First-principles data

r2SCAN meta-GGA run on K2TaNbO6 [R3m] finished: mean atomic volume = 12.8 Å3/atom
DFT-LDA run on CaBi2NbO6 [R3, rhombohedral] (remark: doubtful: it includes the strain energy of another functional's geometry) finished: formation energy = -2.29 eV per atom